Computed values

ωB97X-D3(BJ) predicts that gaseous RhCp(CO)(NMe3)⁻ (doublet, anion of: carbonyl(cyclopentadienyl)(trimethylamine)rhodium) has a Hirshfeld charge on the Rh atom of 0.08 e, a Hirshfeld charge on the cyclopentadienyl ligand of -0.65 e, a Hirshfeld charge on the carbonyl ligand of -0.42 e, a Hirshfeld charge on the trimethylamine ligand of -0.01 e, a Hirshfeld spin population on the Rh atom of 0.80 and a Hirshfeld spin population on the cyclopentadienyl ligand of 0.11.